First-principles data

[optB86b-vdW] L11 NiCu (R-3m): D(E) averaged from about 0.2 eV below to about 0.2 eV above EF = 0.879 states/eV per atom, Fermi-surface average of vF = 3.425 10⁵ m/s, spin polarization near EF = -18.00 %, largest on-site spin moment = 0.136 Bohr magnetons
[DFT-PBE] tetragonal ZrO₂ (zirconium oxide) (P4₂/nmc, tetragonal), (100) face, 8.9 Å film (remark: doubtful: it includes the strain energy of another functional's geometry): surface energy per unit area = 1.3 J/m2; vs experiment: ZrO2 (tetragonal, P42/nmc): mean surface energy 0.9 J/m² (powder, nanostructure, surface enthalpy, nanocrystalline, area from XRD crystallite size, oxide melt solution calorimetry)